First-principles data

PBEsol run on tetragonal Ni2CaBaSi2 [P4mm] finished: density of states within about 0.4 eV of the Fermi level = 0.724 states/eV per atom
rev-vdW-DF2 run on (100) tetragonal AgMgSr surface [P4/nmm], film thickness 11.3 Å (remark: doubtful: it includes the strain energy of another functional's geometry) finished: surface energy = 0.69 J/m²